Computed values

- water-induced Si–Br bond scission in the SiH(SiH3)2–Br cluster model of post-halogen-etch Si in aqueous media, associative route in pure H₂O, 3 explicit waters in addition to the reactants: ωB97M-V/C-PCM//B3LYP-D4 (remark: this method missed its lab check; the change with temperature is unreliable; rough, as its top isn't a saddle) common logarithm of the transition-state theory (TST) rate per bond per second in pure water at 80 °C 7.7, common logarithm of the transition-state theory (TST) rate per bond per second in pure water at 160 °C 7.4
- wet-etch step in which aqueous HF2⁻ cleaves the Ge-H bond of the Ge cluster model Ge(GeH3)(OH)2-H, explicit solvation by 3 further H2O, 1 mol dm⁻³ etchant, by an associative mechanism: PBE0-D3(BJ)/SMD//B3LYP-D4 (remark: this method missed its lab check; the change with temperature is unreliable; ωB97M-V's barriers for Ge and SiGe are far above those from measured etch rates) common logarithm of the transition-state theory (TST) rate per bond per second in 1 molar etchant at 80 °C -4.9
- Ge–Ge scission by NH3 in aqueous media (germanium modeled as the Ge(GeH3)(OH)2–GeH3 cluster), extra explicit H2O: 3, etchant: 1 mol/L, pathway: direct, no adduct: ωB97M-V/C-PCM//B3LYP-D4 (remark: this method missed its lab check; the change with temperature is unreliable; ωB97M-V's barriers for Ge and SiGe are far above those from measured etch rates) common logarithm of the transition-state theory (TST) rate per bond per second in 1 molar etchant at 80 °C -8.6
- the aqueous cleavage of the Zr-O bond of Zr(OH)3-OSi(OH)3 (a cluster model of a silicate of Zr) by HF with H3O⁺, 3 further explicit waters, etchant at 1 mol/L, its parts already together, a path on which the metal first binds the new group: ωB97M-V/C-PCM//B3LYP-D4 (remark: this method missed its lab check; the change with temperature is unreliable; the metal has fewer neighbors than in many solids, so may react far more easily than its film; the metal may hold too few waters; ωB97M-V's barriers on metals are below measured ones; forms with a further bridge, which can be much lower, were left out) log10 of the per-bond transition state theory rate in s⁻¹ at 80 °C with 1 M preformed etchant complex -0.7
- Si–Ge bond cleavage in SiH3-GeH3 (a cluster model of SiGe) by HF in aqueous solution, explicit solvation by 3 further H2O, 1 mol dm⁻³ etchant, by an associative mechanism: PBE0-D3(BJ)/SMD//B3LYP-D4 (remark: this method missed its lab check; the change with temperature is unreliable; ωB97M-V's barriers for Ge and SiGe are far above those from measured etch rates) common logarithm of the transition-state theory (TST) rate per bond per second in 1 molar etchant at 80 °C -1.4
- aqueous cleavage of the Sn-O bond of Sn(OH)3-OSn(OH)2CH3 (a cluster model of a tin-oxo resist) by OH⁻, 3 additional explicit water molecules, 1 M etchant, hydrolysis: ωB97M-V/C-PCM//B3LYP-D4 (remark: this method missed its lab check; the change with temperature is unreliable; the metal has fewer neighbors than in many solids, so may react far more easily than its film; the metal may hold too few waters; ωB97M-V's barriers on metals are below measured ones; forms with a further bridge, which can be much lower, were left out) common logarithm of the transition-state theory (TST) rate per bond per second in 1 molar etchant at 80 °C 8.9
- aqueous cleavage of the Si-O bond of Si(OH)-O at a corner of the cage Si4O6, whose other corners bear H (a cluster model of SiO2) by F⁻, explicit solvation by 3 further H2O, 1 mol dm⁻³ etchant, by an associative mechanism: r²SCAN-D4/SMD//B3LYP-D4 (remark: this method missed its lab check; the change with temperature is unreliable) common logarithm of the transition-state theory (TST) rate per bond per second in 1 molar etchant at 80 °C 7.0
- reaction of the OH⁻ anion with Si(OH)2F–OSi(OH)3 (model compound for SiO2) that cleaves the Si–O linkage in water, explicit solvation by 4 further H2O, 1 mol dm⁻³ etchant, by an associative mechanism: ωB97M-V/C-PCM//B3LYP-D4 (remark: this method missed its lab check; the change with temperature is unreliable) common logarithm of the transition-state theory (TST) rate per bond per second in 1 molar etchant at 80 °C 6.1
- aqueous Si–N cleavage of the Si(NH2)2(OH)-NHSiH3 cluster model of SiN_x with water as the reactant and H3PO4 as the promoter, explicit solvation by 3 further H2O, 1 mol dm⁻³ etchant, by an associative mechanism: LC-ωPBE-D3(BJ)/SMD//B3LYP-D4 (remark: this method missed its lab check; the change with temperature is unreliable; probably overstates the barrier, as another protonated group would leave first; ωB97M-V's Si-N barriers are far below those from measured etch rates) common logarithm of the transition-state theory (TST) rate per bond per second in 1 molar etchant at 80 °C 5.7, common logarithm of the transition-state theory (TST) rate per bond per second in 1 molar etchant at 160 °C 7.1
- the aqueous oxidation of the Ge-Sn bond of GeH2(OH)-SnH3 (a cluster model of GeSn) by peracetic acid, 3 further explicit waters, etchant at 1 mol/L, one-step oxidation: LC-ωPBE-D3(BJ)/SMD//B3LYP-D4 (remark: this method missed its lab check; the change with temperature is unreliable; B3LYP-D4 and ωB97M-V disagree, so the saddle may be misplaced) common logarithm of the transition-state theory (TST) rate per bond per second in 1 molar etchant at 80 °C -10.3
- aqueous Si–N cleavage of the SiF3-N(SiH3)2 cluster model of SiN_x with water as the reactant and H3PO4 as the promoter, explicit solvation by 3 further H2O, 1 mol dm⁻³ etchant, by an associative mechanism: r²SCAN-D4/SMD//B3LYP-D4 (remark: this method missed its lab check; the change with temperature is unreliable; a lower path may exist; ωB97M-V's Si-N barriers are far below those from measured etch rates) common logarithm of the transition-state theory (TST) rate per bond per second in 1 molar etchant at 80 °C 5.8, common logarithm of the transition-state theory (TST) rate per bond per second in 1 molar etchant at 160 °C 5.3
- reaction of the OH⁻ anion with WO2(OH)–OWO2OH (model compound for WO3) that cleaves the W–O linkage in water, 1 further explicit water, etchant at 1 mol/L, hydrolysis: LC-ωPBE-D3(BJ)/SMD//B3LYP-D4 (remark: this method missed its lab check; the change with temperature is unreliable; the metal has fewer neighbors than in many solids, so may react far more easily than its film; the metal may hold too few waters; with so few waters the separated reactants lie too high, so the etchant seems too reactive; ωB97M-V's barriers on metals are below measured ones; forms with a further bridge, which can be much lower, were left out) common logarithm of the transition-state theory (TST) rate per bond per second in 1 molar etchant at 80 °C 11.5